Computed values

Cu2NiSiO5 in C2/m, No. 12 | DFT-r2SCAN (remark: doubtful) | net spin moment: 0.4 μB/atom
AuAg4, (110) film, about 9 Å thick ({210} on the underlying cubic axes), with Cu for the outermost Ag | DFT-r2SCAN | WF: 4.4 eV
In6PAs5 in R3 | PET-OMAD-S+D3(BJ) (machine-learned potential) | bulk elastic modulus: 61 GPa
Ga2S2Te in C2/m, No. 12 | rev-vdW-DF2 | mean atomic volume: 22 Å^3/atom
VMoO5 in P4/n, No. 85, In_{V}, 1 in 4 | PBEsol+DMFT | largest paramagnetic-state d-shell local moment at long times: 0.966 Bohr magnetons | largest equal-time local magnetic moment of any d shell: 1.631 Bohr magnetons
ZrCoZn in P-62m, No. 189 | MVS | D(E) averaged from about 0.2 eV below to about 0.2 eV above EF: 0.907 states/eV per atom
ordered In0.5Ga0.5S0.5Te0.5, neutral Te_{S} in a sheet, 36-atom cell | DFT-r2SCAN (remark: doubtful) | EA: 4.1 eV
ordered Ba2IrAl0.75Ga0.25 in R3m, No. 160 | DFT-HSE06 | D(E) averaged from about 0.4 eV below to about 0.4 eV above EF: 0.786 states/eV per atom | energy of mixing ΔE_mix (reference states: Ba2IrAl and Ba2IrGa, both in space group R3m): -0.484 meV per atom